Q: What does r2SCAN meta-GGA give for tetragonal ZnMoO4 (zinc molybdate) (space group I41/a)?
A: The hole eff. mass (directional harmonic avg.) is 2.958 m0.

Task: estimate the rev-vdW-DF2 result for CdI2-type ytterbium(II) iodide (remark: 4f levels left out).
Answer: hole eff. mass (directional harmonic avg.) 0.866 m0

Q: What does DFT (PBEsol) give for tetragonal Sr3AsClBr2 (space group P4/mmm) ((001)-plane biaxial strain: -0.5%)?
A: The hole eff. mass (directional harmonic avg.) is 0.350 m0, the energy difference ΔE with respect to the unstrained lattice is 0.449 meV atom⁻¹ and the mean in-plane stress (negative in compression) is -0.467 GPa.

Q: What does rVV10 give for C7H5NO5 (space group P-1) (+0.8% biaxial strain in the (100) plane)?
A: The hole eff. mass (directional harmonic avg.) is 2.781 m0, the energy difference ΔE with respect to the unstrained lattice is 0.094 meV atom⁻¹ and the mean in-plane stress (negative in compression) is 0.203 GPa.

Task: estimate the r²SCAN-L result for rhombohedral Cd7S2Se2Te3 (space group R3m).
Answer: hole eff. mass (directional harmonic avg.) 0.272 m0

Q: What does DFT (PBEsol) give for orthorhombic Ti2Pd2GaSb (space group Ama2)?
A: The hole eff. mass (directional harmonic avg.) is 1.021 m0.

Task: estimate the DFT (PBEsol) result for Na2AlH5 (space group P4/mmm) (+1.2% biaxial strain in the (110) plane).
Answer: hole eff. mass (directional harmonic avg.) 0.895 m0, median optical transition energy 6.632 eV, energy difference ΔE with respect to the unstrained lattice 0.477 meV atom⁻¹ and mean in-plane stress (negative in compression) 0.612 GPa

Q: What does r²SCAN+D4 give for monoclinic CH7N7O4 (space group Pc) (+3.6% biaxial strain parallel to (001), zero out-of-plane strain) (remark: doubtful)?
A: The hole eff. mass (directional harmonic avg.) is 5.920 m0.

Q: What does WC give for monoclinic ordered Zr0.25Ti0.75O2 (space group Pm) (+1.2% uniaxial deformation along [010])?
A: The hole eff. mass (directional harmonic avg.) is 1.467 m0.

Task: estimate the r2SCAN meta-GGA result for chalcopyrite MgSiP2 (space group I-42d) (+0.5% uniaxial strain along [100]).
Answer: hole eff. mass (directional harmonic avg.) 0.368 m0, median optical transition energy 5.009 eV, energy difference ΔE with respect to the unstrained lattice 0.130 meV atom⁻¹ and uniaxial stress σ (positive in tension) 0.407 GPa

Q: What does OFR2 give for wurtzite cadmium selenide (space group P63mc)?
A: The hole eff. mass (directional harmonic avg.) is 0.230 m0.
Experimentally, it has a hole mass of 0.6 m_e (density-of-states).

Task: estimate the HSE06+D3 result for H3Se2 (space group P1) (remark: doubtful).
Answer: hole eff. mass (directional harmonic avg.) 2.776 m0